First-principles data

## first TS in the Hf-O bond-breaking reaction of HF2⁻(aq) with the HfO2 model cluster Hf(OH)3-OHf(OH)3, 6 further explicit waters, etchant at 1 mol/L, a path on which the metal first binds the new group; at this point: Hf-F forms
ωB97M-V/SMD//B3LYP-D4 results
Hf(central)–O(leaving) Wiberg index: 0.50
IAO net charge q(Hf) of the central atom: 1.73 e
IAO charge on the leaving O: -0.81 e
Wiberg bond order (WBO) of the forming hafnium–fluorine bond: 0.11